Calculated properties

According to HSE06 hybrid DFT, the Al<sub>Hf</sub>-Zr<sub>Hf</sub> associate in hafnia (space group Pca2<sub>1</sub>) (remark: the host may rearrange around Al_Hf(+1)) has an E<sub>bind</sub> (positive means attraction) for (Al<sub>Hf</sub>–Zr<sub>Hf</sub>)<sup>+</sup> from Al<sub>Hf</sub><sup>+</sup> + Zr<sub>Hf</sub><sup>0</sup> of 0.01 eV.